tetragonal ZrO2 (P42/nmc) whose cation sites are 6.25% Al and 6.25% Y and whose O sites are 3.12% vacant for charge compensation, zero external stress, random alloy modelled by one Zr28Al2Y2O62 SQS | HSE06 (remark: not checked against measurements; the tetragonal cell is distorted, and is tetragonal only on average) | minimum pseudocubic lattice parameter 5.074 angstrom | middle pseudocubic lattice parameter 5.099 angstrom | longest edge of the pseudocubic cell 5.143 angstrom
pristine W(110) compared with an amorphous Si3N4 surface carrying 4.3 NH2 and 4.3 NH groups per nm², initial uptake of tetrakis(dimethylamido)hafnium after the inhibitor 3-hexyne (100 Pa; a layer with a one-molecule gap in each cell wherever it stays), under 10 Pa of precursor | transition-state theory on optB88-vdW//r²SCAN+rVV10 (no better than guessing on published processes) (remark: r2SCAN+rVV10 missed its lab check on sticking probabilities; first steps on ideal surfaces, not a film's selectivity; one patch of a glass that a learned potential made; the slab has a lower form; this approach missed its lab check on selectivity; uptake on W(110) is rough) | log10 uptake rate on W(110) minus log10 uptake rate on Si3N4 at 150 °C -7.5 | log10 uptake rate on W(110) minus log10 uptake rate on Si3N4 at 250 °C -6.4 | log10 uptake rate on W(110) minus log10 uptake rate on Si3N4 at 350 °C -5.4
gas-phase dissociative ionization e⁻ + In(MeCp) → In⁺ + MeCp + 2 e⁻ | r²SCAN-D4//ωB97X-D3(BJ) (remark: not checked against measurements) | thermochemical threshold E_th(0 K) 8.89 eV
bare p(2x2) Si(100) slab with buckled Si–Si dimers, band of the skeletal bend at N bonded to two C and Si (mixed with the motion of the slab's own bonds; the higher in wavenumber of 2 such; one mode per cell) at the reacting site after the step Hf(NEtMe)4 → Hf(NEtMe)3* + NEtMe*, slab model with a cell area of 1.2 nm² | PBEsol (remark: the product may have lower forms; less sure, as it couples to atoms that were held) | harmonic frequency ω 422 cm^-1
amorphous HfO2 on amorphous InGaZn4O7, Hf atom (bonded to 5 O at 2.00 to 2.29 Å and 1 F at 2.12 Å; bonded to the added F; 0.4 Å into the amorphous HfO2 from the interface) at an O vacancy with added F (charge +1; 0.3 Å into the amorphous InGaZn4O7 from the interface) in a stack | HSE06 (remark: one small model of the interface) | ground-state Hf partial charge from intrinsic atomic orbitals 1.54 e
hydroxyl-terminated hexagonal La2O3(0001) with a surface OH density of 10.0 nm⁻², C atom (in C6H16HfN2; bonded to 2 H, N and C; one of 2 alike) of the adsorbed product of the step O-H* + O-Hf(NEtMe)3* → (O)2Hf(NEtMe)2* + HNEtMe (earlier: Hf(NEtMe)4 binds at O-H and loses NEtMe as HNEtMe), areal coverage of 0.83 per square nanometer | HSE06 ΔSCF on r²SCAN+rVV10 geometries (remark: not checked against measurements; one of several forms of this termination; the surface is metastable, as it has a lower form; the product may have lower forms; a little less sure, as it converged slowly) | shift in C 1s core binding energy relative to carbon attached to 2 H, N and another C in Hf(NMeEt)4 gas -1.64 eV
amorphous Si3N4 with 4.3 NH2 and 4.3 NH per nm², reaction C2F3O2* + H2 → CF3COOH + H* at a full inhibitor layer of CF3COOH (bound by CF3COOH + NH2* → C2O2F3* + NH3; 3.4 per nm²), 1.16 nm² cell | rev-vdW-DF2//r²SCAN+rVV10 (remark: r2SCAN+rVV10 missed its lab check on layers' densities and losses; its edge-sharing tetrahedra may be unusually reactive; one patch of a glass that a learned potential made; the slab has a lower form) | transition-state energy relative to the adsorbed state 1.92 eV | apparent activation energy relative to the separated reactants 1.80 eV | energy of the adsorbed products relative to the separated reactants 0.20 eV | E(separated products) − E(separated reactants) 0.99 eV | product desorption energy 0.79 eV
Sn-doped rutile TiO2 (1 Sn replacing Ti in 16 formula units), stress-free, space group Fmmm | r²SCAN+rVV10 (remark: not checked against measurements) | mean bond distance around Ti 1.955 angstrom | length of the shortest bond to any titanium atom 1.895 angstrom | Ti-site ECoN 6 | maximum deviation of titanium from its ideal crystallographic position 0.08 angstrom | mean bond distance around Sn 2.035 angstrom | length of the shortest bond to any tin atom 2.034 angstrom
Al3Sc (Pm-3m, No. 221), Cl replacing Sc (ClSc) | LAK + defect scattering theory (remark: not checked against measurements) | dρ_0/dc (c → 0) 11.9 μΩ cm per at.%
monoclinic (P21/c) ZrO2 with La on 12.5% of the cation sites and compensating vacancies on 3.12% of the O sites, with the dopants filling adjacent cation planes in turn, normal to the polar phase's a axis, Zr28La4O62 supercell, zero stress | HSE06 | average clamped static dielectric constant 21.1 | smallest principal value of ε_r^S (static) 17.7 | ε_2^S (static, ε_1^S ≤ ε_2^S ≤ ε_3^S, principal values) 22.0 | highest principal static relative permittivity at constant strain 23.8
hydroxylated α-Al2O3 (0001) facet with bridge-bonded OH at a surface concentration of 15.3/nm², surface O atom (bonded to 2 Al, and to Zr of the adsorbate; accepting an H bond from O; level with the adsorbate-free surface's top heavy atom) beside the adsorbed product of the step O-H* + ZrCp(NMe2)3 → O-Zr(C5H5)(NMe2)2* + HNMe2, areal coverage of 0.73 per square nanometer | r²SCAN+rVV10 (remark: the product may have lower forms) | distance from O to its nearest bonded Al neighbour 1.79 angstrom | longest O–Al bond length 1.89 angstrom | interatomic distance of the O-Zr bond (substrate to adsorbate) 2.08 angstrom | H···acceptor distance of the hydrogen bond accepted from O 2.20 angstrom
amorphous In-Ga-Zn-O (In:Ga:Zn = 3:1:1), O atom (neighbours Ga at 1.85 Å (which has 3 O), Ga at 1.89 Å (4 O), In at 2.24 Å (4 O); 2.6 Å from the defect) at an O vacancy holding one H (charge 0; as H on metal; the missing O was bonded to 2 In, 1 Ga and 1 Zn; nearest metals In at 2.0 Å, In at 2.1 Å, In at 2.5 Å, Zn at 2.6 Å and Ga at 3.2 Å) | r²SCAN (remark: a learned potential made the glass; this form is never the stable one in HSE06) | s-channel spin population in the atom's projector augmented-wave sphere 0.006 electrons | l = 1 projected spin population in the atom's PAW augmentation sphere 0.044 electrons